{"compound": "amorphous Ga-Zn oxide (Ga:Zn = 1:1)", "system": "Zn atom (bonded to 4 O; 3.70 Å from the defect) at an O vacancy holding two H (charge +2; as one H on metal and a hydroxyl; the missing O was bonded to 2 Ga and 1 Zn; nearest metals Ga at 1.7 Å, Ga at 2.1 Å, Zn at 2.2 Å, Zn at 3.3 Å and Zn at 3.5 Å)", "method": "r²SCAN", "remark": "such values missed their lab check; a learned potential made the glass", "zinc-67 quadrupolar coupling C_Q [MHz]": 23.8, "quadrupolar asymmetry": 0.73}
{"compound": "an isolated pair of neutral P and Ta atoms", "system": "lowest electronic state found", "method": "scalar-relativistic r2SCAN", "highest occupied molecular orbital energy at a separation of 1.2 Å [eV]": -3.94, "highest occupied molecular orbital energy at a separation of 1.3 Å [eV]": -4.12, "highest occupied molecular orbital energy at a separation of 1.4 Å [eV]": -3.76, "highest occupied molecular orbital energy at a separation of 1.5 Å [eV]": -4.55, "highest occupied molecular orbital energy at a separation of 1.6 Å [eV]": -5.03, "highest occupied molecular orbital energy at a separation of 1.8 Å [eV]": -5.32}
{"compound": "Si(100)-(2×1):H with one H per dimer atom", "system": "SiH4 adsorbed, 1.18 nm² supercell, gas pressure 10 Pa", "method": "transition-state theory on optB88-vdW//r2SCAN+rVV10", "remark": "not checked against measurements", "log10 θ_mol,eq (fractional, non-reactive) at 250 °C": -7.7}
{"compound": "wurtzite CdSe", "space_group": "P63mc", "system": "C substitutional on Se", "method": "HSE", "ZPL (e⁻ capture at q = 0) [eV]": 0.86, "relaxation energy for electron capture in charge state 0 [eV]": 0.44, "average vibrational quantum for electron capture by a centre of charge 0 [meV]": 22, "lower-bound estimate of the Huang–Rhys parameter S for electron trapping in charge state 0": 20.3, "classical electron capture barrier ΔEb (initial charge 0) [eV]": 0.10, "free-to-bound emission peak (radiative electron capture, initial q = 0) [eV]": 0.42}
{"compound": "OH adsorbed on dried amorphous SiO2, with strained, exposed Si and 1.4 free OH per nm²", "system": "adsorbed without dissociation, 0.69/nm²", "method": "rev-vdW-DF2//r2SCAN+rVV10", "remark": "the same calculation in r2SCAN+rVV10 missed its lab check; one small patch, and a learned potential made the glass; the surface is metastable, as it has a lower form", "Ead (negative values indicate attraction to the surface) [eV]": -2.09}
{"compound": "Ga2O3", "space_group": "C2/m", "system": "slip by [010] on (-201), between atomic planes 1.07 Å apart, axes b < c < a", "method": "r²SCAN", "Burgers vector magnitude of the slip [angstrom]": 3.040}
{"compound": "ruthenium deposition on the (0001) face of Ru by thermal ALD cycles of Ru(acac)2(CO)2/O2/H2", "system": "doses: 10 Pa for 2 s then 100 Pa for 10 s then 100 Pa for 10 s, with 5 s purges, acac: acetylacetonate", "method": "a mean-field microkinetic model on r2SCAN+rVV10//rev-vdW-DF2 (worse than guessing on published processes)", "remark": "this model missed its lab check; the model has no sink for the precursor's carbon, so any that stays limits growth; no growth of Ru, with solid RuO2 favoured; that may be false, as this functional puts deposition too far uphill", "net Ru loading per cycle at T = 100 °C [atoms/nm²]": 0.00}
{"compound": "porous OSG low-k dielectric (SiCOH) with Si:CH3 = 3:2 (represented by Si27C18O45H54)", "system": "one N2 molecule, at the bottleneck of one simulation cell, centered 2.7 Å from the nearest atom of the unperturbed glass, shortest guest–host contact N···H 2.87 Å", "method": "r2SCAN+rVV10", "remark": "the glass is a bond-switching model; the top is approximate, as no saddle converged", "diffusion jump length λ [angstrom]": 3.4, "Δr_max of the glass atoms (initial to final state of the jump) [angstrom]": 0.2, "activation energy for that single hop out of the shallower well (coarser computational settings) [eV]": 0.03, "migration energy Em for that individual jump from its deeper side, computed with coarser settings [eV]": 0.04}
{"compound": "amorphous In-Ga oxide (In:Ga = 1:1)", "system": "O atom (neighbours Ga at 2.02 Å (which has 5 O), In at 2.17 Å (5 O), In at 2.19 Å (6 O), Ga at 2.27 Å (4 O); 2.37 Å from the defect) at an O vacancy (charge 0; the missing O was bonded to 3 In and 1 Ga; nearest metals Ga at 1.8 Å, In at 1.8 Å, In at 2.2 Å, In at 2.5 Å and Ga at 3.3 Å), 1 eV broadening, energy scale calibrated to ZnO's measured peak", "method": "LAK with a full core hole on r2SCAN geometries", "remark": "not checked against measurements; a learned potential made the glass", "maximum cross-section σ_max of the 1st of 3 O K-edge absorption peaks [Mb]": 0.54, "absolute height of the 2nd of 3 peaks in the oxygen K-edge absorption spectrum [Mb]": 0.88, "O K-edge absorption cross section at the 3rd of 3 peaks [Mb]": 0.68}
{"compound": "electron-impact ion-pair formation from gas-phase SnCl3(NH2) giving SnCl2(NH2)⁺ and Cl⁻", "method": "B2GP-PLYP-D3(BJ)//ωB97X-D3(BJ)", "remark": "not checked against measurements", "0 K thermochemical threshold energy [eV]": 8.03}
{"compound": "aqueous-phase ligand exchange between [MoF2(OH)2(H2O)2] and HF yielding [MoF3(OH)(H2O)2] + H2O", "method": "ωB97M-V/SMD//B3LYP-D4 with 12 explicit outer waters", "remark": "not checked against measurements, and ωB97M-V/SMD's mean absolute error on binding constants is 1.8 log units", "common logarithm of the reaction equilibrium constant at 25 °C": 3.5, "ΔrG° at 25 °C [kJ/mol]": -20.0}
{"compound": "the gas-phase reaction AsH2(OEt) → AsH3 + MeCHO", "method": "ωB97M-V//PBE0-D3(BJ)", "remark": "not checked against measurements", "ΔH_298K for the reaction [kJ/mol]": 40.6, "G(products) − G(reactants) at 298 K and 1 bar [kJ/mol]": -7, "G(products) − G(reactants) at 500 K and 1 bar [kJ/mol]": -40, "G(products) − G(reactants) at 700 K and 1 bar [kJ/mol]": -72}